Computed values

PdPtAgGa (#139), ε_biax = +1% in the (001) plane by r2SCAN → lowest ω_opt(Γ) (< 0 if imaginary) 77.68 cm⁻¹
HfMnAu4 (P4/mmm), at 4 GPa by PBEsol (remark: without LO-TO splitting) → highest-frequency Γ mode without LO–TO splitting 196 cm⁻¹
Mn4ZnGa3Ge4 (#38) by PBEsol+DMFT (remark: doubtful: the result may owe much to the strain of another method's geometry) → largest persistent d-electron local moment in the paramagnet 2.517 Bohr magnetons, largest instantaneous d-electron local moment 2.963 Bohr magnetons
Y2Sc2GaN5 (#71) by HSE06 → calculated Eg 1.5 eV